DFT results

hafnium osmium phosphide (HfOsP) [#189] / DFT (r2SCAN) / formation energy -0.95 eV/atom
FrNaCuPo2 [#119] / hybrid DFT (HSE06) / formation energy -0.48 eV/atom
intermetallic ScAgCuIn [#216] / AM05 / lowest optical phonon at the zone centre (negative if imaginary) 114.5 cm⁻¹
BiCuSeO [P4/nmm] / DFT (r2SCAN) / calculated band gap 0.56 eV; vs experiment: band gap 0.82 eV (ZrSiCuAs type)
Al6As5Sb [#156] / DFT (r2SCAN) / hole mass (harmonic mean over directions) 0.298 m_e
molybdenum tungsten oxide (MoW3O12) [#75] / B3PW91 (remark: doubtful: it includes the strain energy of another functional's geometry) / energy of mixing from WO3 and MoO3 in the P4/ncc structure 4.141 meV/atom
vanadium platinum boride (V3PtB4) [#47] / RPA@r²SCAN / formation energy -0.69 eV/atom
A15 V3Si [#223] / DFT (PBEsol) / lattice constant a 4.649 Å / density 5.978 g/cm³ / mean distance to the nearest neighbour 2.393 Å; vs experiment: a = 4.712 Å, density 5.74 g/cm³ (cubic, theoretical density)
magnesium tin arsenide (MgSn2As2) [#12] / MACE-MPA-0 (machine-learned potential) / volume 24.6 Å³/atom
ZnAlAsS [#160] / PET-MAD-S 1.6 (machine-learned potential) / bulk modulus 68 GPa
intermetallic AlNiCu [#74] / DFT (r2SCAN) / density 6.734 g/cm³ / mean distance to the nearest neighbour 2.460 Å / lattice constant a 4.592 Å / lattice constant b 4.830 Å / lattice constant c 6.636 Å / mean distance from the Al site to its 16 nearest neighbours 2.790 Å
Cd2GeSe4 [#121] / mTASK / hole mass (harmonic mean over directions) 0.817 m_e
SrZrP2O8 [#12] / hybrid DFT (HSE06) / calculated smallest direct gap 5.877 eV
intermetallic IrPtCu [#129] / optB88-vdW / density of states within about 0.2 eV of the Fermi level 0.687 states/eV per atom
HfZrCN [#109] / PET-MAD-S 1.6 (machine-learned potential) / lowest optical phonon at the zone centre (negative if imaginary) 136.9 cm⁻¹
Ba3OTe2 [#164] / hybrid DFT (HSE06) / density 5.466 g/cm³ / mean distance to the nearest neighbour 3.200 Å / lattice constant a 4.549 Å / lattice constant c 11.58 Å / mean distance from the Te site to its 6 nearest neighbours 3.420 Å
RaPbSO6 [#149] / HISS+SOC (remark: without LO-TO splitting) / highest zone-center phonon frequency 788 cm-1
cadmium mercury sulfide (CdHgS2) [#122], under biaxial strain of +1% in the (100) plane / DFT (r2SCAN) / energy relative to the unstrained cell 0.669 meV/atom / mean in-plane stress, positive in tension 0.414 GPa
intermetallic W2IrRh [#65] / PET-MAD-S 1.6 (machine-learned potential) / bulk modulus 272 GPa
Hg2GeO4 [Fddd] / hybrid DFT (HSE06) / calculated smallest direct gap 2.551 eV
MgPbCdCuTe4 [#10] / MACE-MPA-0 (machine-learned potential) / lowest optical phonon at the zone centre (negative if imaginary) -77.38 cm⁻¹
vanadium oxide (V2O5) [#43] / DD-r²SCANH / calculated band gap 6.12 eV; vs experiment: V2O5 (orthorhombic, Pmmn): band gap 2.24 eV (semiconducting state, below transition temperature)
silver mercury indium selenide (AgHg2InSe4) [#121] / SOGGA / calculated band gap 0.00 eV
molybdenum nitride (MoN) [#194], at 3 GPa / vdW-DF-C09 / density of states within about 0.2 eV of the Fermi level 0.385 states/eV per atom
nickel copper silicide (NiCu2Si) [#139] / MACE-MPA-0 (machine-learned potential) (remark: without LO-TO splitting) / highest zone-center phonon frequency 266 cm-1
Cu2CdSnSeTe3 [Cm], +1.5% uniaxial strain along [010] / DFT (PBEsol) / density of states within about 0.2 eV of the Fermi level 0.057 states/eV per atom / energy relative to the unstrained cell 1.099 meV/atom / uniaxial stress, positive in tension 0.852 GPa
intermetallic BaCaPd [#11] / DFT (r2SCAN) / lowest optical phonon at the zone centre (negative if imaginary) 56.59 cm⁻¹
intermetallic MgZrNi2 [#225], applied [001]–[110] shear of +1.5% / DFT (r2SCAN) / mean distance to the nearest neighbour 2.668 Å / shortest distance from Ni to its first shell of neighbours 2.667 Å / longest distance from Ni to its first shell of neighbours 2.709 Å
K2MgBrClI2 [#71] / DFT-LDA / formation energy -1.83 eV/atom
nickel tantalum antimonide (Ni6TaSb) [#65] / N12-SX / density of states within about 0.2 eV of the Fermi level 0.323 states/eV per atom
SiN2 [Pa-3], +1.2% biaxial strain in the (001) plane / GFN1-xTB (tight binding) / energy relative to the unstrained cell 4.952 meV/atom / mean in-plane stress, positive in tension 8.343 GPa
gallium tantalum oxide (GaTaO4) [#216] / r²SCAN+D3(BJ)-ATM / formation energy -2.51 eV/atom